First-principles data

Crystal	Symmetry	Functional	Theoretical bandgap [eV]
V2MgO5	Cmcm, #63	DFT-HSE06	3.82
HgCd3Se4	P-43m	G0W0 with spin-orbit coupling	1.03
W12Sc7PdO48	P1, #1	DFT-HSE06	2.51
CaY2Ge4O12	P4/nbm	DFT-HSE06	5.29